| Compound | Space group | System | Method | Remark | Net p spin on the atom (in its PAW sphere) [electrons] |
|---|---|---|---|---|---|
| monoclinic Ga2O3 | - | pair made of nitrogen on the oxygen site and magnesium on the gallium site, charge +3, spin 1/2, on the O site with 3 Ga at a mean 1.91 Å and the Ga site with 6 O at a mean 2.00 Å, about C1 symmetry, nucleus: N with 2 O at 1.34 Å and 1 Ga at 2.17 Å, part of the defect and with the most spin | HSE | - | 0.457 |
| alpha-quartz SiO2 | - | pair made of zirconium on the silicon site and zirconium on the silicon site, charge -1, spin 1/2, about C1 symmetry, nucleus: O with 1 Si at 1.58 Å and 1 Zr at 1.97 Å, 3.69 Å from the atom with the most spin | HSE | a lower, rearranged state exists | 0.013 |
| MgO | Fm-3m | Al on Mg's site next to a vacancy of Mg, charge +1, spin 1, about C2v symmetry, nucleus: O with 5 Mg at 2.14 to 2.23 Å, with the most spin, mean of 2 alike | HSE | - | 0.635 |
| hafnon (HfSiO4) | - | pair made of titanium on the hafnium site and phosphorus on the silicon site, charge -1, spin 1, about Cs symmetry, nucleus: O with 1 P at 1.51 Å and 1 Hf at 2.13 Å, 2.73 Å from the atom with the most spin | HSE | - | 0.007 |
| monoclinic ZrO2 | P21/c | Ge on Zr's site next to N on O's site, charge 0, spin 1/2, on the O site with 3 Zr at a mean 2.09 Å, about C1 symmetry, nucleus: O with 3 Zr at 2.03 to 2.17 Å, 3.01 Å from the atom with the most spin | HSE | this charge is never the stable one | 0.015 |
| ordered Hf0.5Zr0.5O2 | Pc, No. 7 | pair made of titanium on the hafnium site and fluorine on the oxygen site, polar orthorhombic phase, Hf and Zr in alternate (001) planes, charge +2, spin 1/2, on the O site with 1 Hf and 2 Zr at a mean 2.11 Å, about C1 symmetry, nucleus: O with 1 Ti at 2.10 Å, 1 Hf at 2.16 Å, 1 O at 2.22 Å and 1 Zr at 2.36 Å, with the most spin | HSE | - | 0.494 |
| alpha-Al2O3 | - | pair made of chlorine on the oxygen site and chlorine on the oxygen site, charge +1, spin 1/2, about C1 symmetry, nucleus: O with 4 Al at 1.87 to 1.97 Å, 2.61 Å from the atom with the most spin | HSE | this charge is never the stable one | 0.053 |
| monoclinic HfO2 | P2_1/c, No. 14 | pair made of a copper interstitial defect and calcium on the hafnium site, charge 0, spin 1/2, about C1 symmetry, nucleus: O with 1 Cu at 1.90 Å, 2 Hf at 2.05 to 2.13 Å and 1 Ca at 2.32 Å, 1.9 Å from the atom with the most spin | HSE | - | 0.074 |
| ZrSiO4 | I41/amd | Al on Si's site next to interstitial H, charge -1, spin 1/2, about C1 symmetry, nucleus: O with 1 H at 0.98 Å, 1 Al at 1.78 Å and 2 Zr at 2.25 to 2.35 Å, 2.25 Å from the atom with the most spin | HSE | this charge is never the stable one | -0.001 |
| alpha-quartz GeO2 | P3_121, No. 152 | pair made of phosphorus on the germanium site and aluminum on the germanium site, charge +1, spin 1/2, about C1 symmetry, nucleus: O with 1 Ge at 1.83 Å and 1 Al at 1.85 Å, with the most spin | HSE | HSE06, which gave the structure, may spread the hole too far | 0.646 |
| wurtzite AlN | - | pair made of oxygen on the nitrogen site and hafnium on the aluminum site, charge -1, spin 1/2, about Cs symmetry, nucleus: N with 4 Al at 1.87 to 1.94 Å, 4.12 Å from the atom with the most spin, mean of 2 alike | HSE | - | 0.008 |
| c-BN | - | pair made of a hydrogen interstitial defect and magnesium on the boron site, charge +1, spin 1/2, about Cs symmetry, nucleus: N with 4 B at 1.55 to 1.57 Å, 2.36 Å from the atom with the most spin, mean of 2 alike | HSE | probably depends on the cell's size | 0.051 |